Computed values

Formula, Space group, Case, Theory, Remark, Principal ⁶⁹Ga hyperfine value (smallest in size) [MHz], Principal ⁶⁹Ga hyperfine value (middle in size) [MHz], Principal ⁶⁹Ga hyperfine value (largest in size) [MHz]
wurtzite gallium mononitride, -, "point defect Ag(Ga), charge -1, spin 1/2, about C3v symmetry, nucleus: Ga with 4 N at 1.95 to 1.96 Å, 7.3 Å from the atom with the most spin", HSE06 hybrid DFT, the isotropic part lacks core polarization, 8.56, 8.56, 11.2
β-Ga2O3, C2/m, "Li on Ga's site next to Zr on Ga's site, charge +1, spin 1, on the Ga site with 4 O at a mean 1.84 Å and the Ga site with 6 O at a mean 2.00 Å, about C1 symmetry, nucleus: Ga with 6 O at 1.93 to 2.06 Å, 2.01 Å from the atom with the most spin", HSE06 hybrid DFT, the isotropic part lacks core polarization, -32.6, -33.0, -34.1